{"compound": "ordered Mg0.5Cd0.5S", "space_group": "#160", "method": "AFQMC", "cohesive energy [eV/atom]": 3.414}
{"compound": "Be4Si3CN8", "space_group": "#5", "method": "AFQMC", "cohesive energy [eV/atom]": 5.725}
{"compound": "MgS", "space_group": "F-43m", "method": "AFQMC", "cohesive energy [eV/atom]": 3.982, "expt.": "MgS (Fm-3m): cohesive energy 739 kJ/mol (heats of formation)"}
{"compound": "Li4OCl2", "space_group": "#139", "method": "AFQMC", "cohesive energy [eV/atom]": 3.788}
{"compound": "wurtzite BP", "space_group": "P63mc", "method": "AFQMC", "cohesive energy [eV/atom]": 5.250, "expt.": "BP (F-43m): cohesive energy 984 kJ/mol, or 5.1 eV per atom (heats of formation)"}
{"compound": "ordered Sn0.5Ge0.5S0.5Se0.5", "space_group": "#8", "method": "AFQMC", "cohesive energy [eV/atom]": 3.603}
{"compound": "K2SiN2", "space_group": "#139", "method": "AFQMC", "cohesive energy [eV/atom]": 3.444}
{"compound": "cesium iodide CsI3", "space_group": "#166", "method": "AFQMC", "cohesive energy [eV/atom]": 2.157}
{"compound": "rubidium lithium hydride RbLi2H3", "space_group": "#71", "method": "AFQMC", "cohesive energy [eV/atom]": 2.239}
{"compound": "calcium selenide CaSe", "space_group": "#194", "method": "AFQMC", "cohesive energy [eV/atom]": 4.323, "expt.": "CaSe (Fm-3m): cohesive energy 185 kcal/mol"}
{"compound": "MgSb2O6", "space_group": "C2/m", "method": "AFQMC", "cohesive energy [eV/atom]": 4.353}
{"compound": "magnesium oxide MgO", "method": "AFQMC", "cohesive energy [eV/atom]": 5.182, "expt.": "cohesive energy 5.225 eV per atom"}
{"compound": "InAlB2P4", "space_group": "Pmm2", "method": "AFQMC", "cohesive energy [eV/atom]": 4.225}
{"compound": "ordered In0.25Al0.75As0.75P0.25", "space_group": "#6", "method": "AFQMC", "cohesive energy [eV/atom]": 3.784}
{"compound": "NaGeNO", "space_group": "#59", "method": "AFQMC", "cohesive energy [eV/atom]": 4.107}
{"compound": "SrZnB2O5", "space_group": "#5", "method": "AFQMC", "cohesive energy [eV/atom]": 5.849}
{"compound": "ordered Si0.5Ge0.5N", "space_group": "#31", "method": "AFQMC", "cohesive energy [eV/atom]": 5.138}
{"compound": "MgAs2O6", "space_group": "#162", "method": "AFQMC", "cohesive energy [eV/atom]": 4.537}
{"compound": "rubidium sodium hydride RbNa2H3", "space_group": "#71", "method": "AFQMC", "cohesive energy [eV/atom]": 1.960}
{"compound": "sodium beryllium antimonide NaBeSb", "space_group": "#187", "method": "AFQMC", "cohesive energy [eV/atom]": 2.759}
{"compound": "CaClI", "space_group": "#156", "method": "AFQMC", "cohesive energy [eV/atom]": 3.801}
{"compound": "sodium silver aluminum fluoride NaAg2AlF6", "space_group": "#148", "method": "AFQMC", "cohesive energy [eV/atom]": 4.212}
{"compound": "orthorhombic SiS2", "method": "AFQMC", "cohesive energy [eV/atom]": 4.369, "expt.": "cohesive energy 4.21 eV per atom (heats of formation)"}
{"compound": "zinc telluride ZnTe", "method": "AFQMC", "cohesive energy [eV/atom]": 2.458, "expt.": "cohesive energy 2.28 eV per atom (printed per chemical bond, four bonds per atom pair)"}
{"compound": "RbInSbH", "space_group": "P3m1", "method": "AFQMC", "cohesive energy [eV/atom]": 2.514}
{"compound": "In2TeSe", "space_group": "P1", "method": "AFQMC", "cohesive energy [eV/atom]": 3.034}
{"compound": "TlAsTe2", "space_group": "#160", "method": "AFQMC", "cohesive energy [eV/atom]": 2.630}
{"compound": "RbKCl2", "space_group": "Fm-3m", "method": "AFQMC", "cohesive energy [eV/atom]": 3.311}
{"compound": "ordered MgSe0.5Te0.5", "space_group": "#166", "method": "AFQMC", "cohesive energy [eV/atom]": 3.280}
{"compound": "AgBiSTe", "space_group": "R3m", "method": "AFQMC", "cohesive energy [eV/atom]": 2.952}
{"compound": "AsNO", "space_group": "#9", "method": "AFQMC", "cohesive energy [eV/atom]": 3.778}
{"compound": "B3As2Sb", "space_group": "#115", "method": "AFQMC", "cohesive energy [eV/atom]": 4.407}